Simulation summary

TiNiCo6 (Fm-3m)
functional: DFT-LDA
remark: doubtful: it includes the strain energy of another functional's geometry
formation energy: -0.07 eV atom⁻¹

NbW6CN6 (P3m1)
functional: vdW-DF-cx
remark: doubtful: it includes the strain energy of another functional's geometry
formation energy: -0.65 eV atom⁻¹

K2SrZn2Se2S2 (Cm)
functional: vdW-DF-cx
remark: doubtful: it includes the strain energy of another functional's geometry
formation energy: -1.26 eV atom⁻¹

Hf2TiSe6 (P-31m)
functional: r2SCAN+rVV10
remark: doubtful: it includes the strain energy of another functional's geometry
formation energy: -1.46 eV atom⁻¹